First-principles data

Q: What does M06-SX give for Cd3Mg2SeTe4 (space group I-4m2, no. 119) (at p = 2 GPa)?
A: The calculated energy band gap is 2.15 eV.

Task: estimate the DFT-r2SCAN result for PtPdNi2Si2 (space group P4mm).
Answer: density of states within about 0.2 eV of the Fermi energy 0.142 states/eV per atom, directionally averaged bare plasma frequency 3.659 eV, ħω_p,ab 3.832 eV, c-axis unscreened plasma energy 3.283 eV, orientationally averaged ρλ figure of merit 27.74 10⁻¹⁶ Ω m² and basal-plane resistivity scaling figure of merit (ρ0λ) 25.16 10⁻¹⁶ Ω m²

Task: estimate the DFT-r2SCAN result for SrOs2O6 (space group P-31m, no. 162) (+0.5% biaxial strain parallel to (0001)).
Answer: lowest q = 0 optical phonon frequency ν_opt (minus sign if imaginary) 101.4 1/cm

Q: What does DFT-HSE06 give for TaNb6Pd (space group I4/mmm, no. 139)?
A: The density of states within about 0.2 eV of the Fermi energy is 0.603 states/eV per atom, the G_VRH is 60.58 GPa, the Hill-averaged Young's modulus is 164.4 GPa, the c11 is 273.7 GPa, the c12 is 147.8 GPa and the c13 is 150.7 GPa.

Task: estimate the DFT-PBEsol result for ZnAlPSe (space group R3m, no. 160).
Answer: direction-averaged n(0) 2.789

Q: What does rVV10 give for MgHfPd2 (space group P4/mmm, no. 123)?
A: The heat of formation is -0.69 eV atom⁻¹.

Q: What does TASK give for CdHgZn2TeSe3 (space group Cm, no. 8)?
A: The me* is 0.12 m_0.

Task: estimate the SevenNet-l3i5 (machine-learned potential) result for BaPtIn3 (space group I4mm).
Answer: heat of formation -0.57 eV atom⁻¹

Q: What does TPSS give for MnAlSn (space group Pnma, no. 62) (under biaxial strain of +1.6% in the (001) plane, other dimensions fixed)?
A: The calculated energy band gap is 0.53 eV.

Task: estimate the DFT-r2SCAN result for Mg4ZnCdAs4 (space group Cm, no. 8).
Answer: cell volume per atom 20.8 Å³ per atom

Q: What does BEEF-vdW give for ScCd2 (space group P6/mmm, no. 191)?
A: The calculated energy band gap is 0.00 eV.

Q: What does DFT-PBEsol give for CaLa2Te3 (space group P-3m1, no. 164) (+1.8% shear, axes [0001] and [1-100]) (remark: without LO-TO splitting)?
A: The ω_max(Γ) is 181 1/cm.